Simulation summary

- monoclinic ZnCd2Hg2Se2Te3 [Cm, #8]: revM06 (remark: doubtful: it includes the strain energy of another functional's geometry) formation energy referenced to the Cm phases of Cd3Hg2Se2Te3 and Zn3Hg2Se2Te3 1.366 meV atom⁻¹
- Zn2CdHg2Se2Te3 [Cm]: PBEsol formation energy referenced to the Cm phases of Cd3Hg2Se2Te3 and Zn3Hg2Se2Te3 1.934 meV atom⁻¹